* oxygen-doped wurtzite AlN (6.25% of the anion sites) with 2.08% compensating cation vacancies, (0001) film at +3% biaxial strain, Al47N45O3 cell, uniform polarization reversal through the layered hexagonal structure: LDA spontaneous polarization Ps (half the switched charge along c) 116.2 μC/cm2
* wurtzite AlN with 4.17% B and 4.17% Gd on the cation sublattice, no applied stress, one quasirandom Al44B2Gd2N48 supercell, single-domain homogeneous reversal by way of the h-BN-type structure: PBEsol spontaneous polarization Ps (half the switched charge along c) 133.2 μC/cm2
* Y-substituted wurtzite AlN (33.3% cation-site substitution), Al32Y16N48 SQS (one configuration), (0001) film strained biaxially by -2%, homogeneous +P to -P or reverse switching through the layered hexagonal structure: r2SCAN spontaneous polarization Ps (half the switched charge along c) 117.3 μC/cm2